Calculated properties

At the DFT (r2SCAN) level, the (110) surface of MnCu4Sn in F-43m (ending in 2 Cu over MnCu2Sn and, on the other side, ending in MnCu2Sn over 2 Cu) shows a mean surface energy of 1.45 J/m² and a mean tensile surface stress averaged over directions of 0.8 N/m.

At the hybrid DFT (HSE06) level, the (001) facet of tetragonal IrTi3Sr4O12 in P4/m, No. 83 (terminated by Sr2O2 over TiIrO4, from the bulk band edges) shows an electron affinity of 1.97 eV.